DFT results

compound; case; method; remark; binding energy offset of the zinc 2p3/2 photoemission peak from the substrate's own peak [eV]
hydroxyl-terminated wurtzite ZnO(0001) with bridging OH at a surface density of 5.6 nm⁻²; "surface Zn atom (bonded to 5 O; 1.2 Å below the adsorbate-free surface's top heavy atom; one of 2 alike) beside intact adsorbed iPrOH, 0.92 nm⁻² coverage"; PBEsol ΔSCF on r2SCAN+rVV10 geometries; "the slab has an unscreened polarization field; the slab's own field lowers the top's lines by roughly 0.2 eV against the substrate's; at best metastable, as a reacted form is lower; a bond of the surface opens"; -0.04